First-principles data

When the P1 Sc3 Te1 (010) surface (space group P21/m) (7.8 Å thick) is calculated with PBEsol, the calculated band-gap energy is 0.00 eV.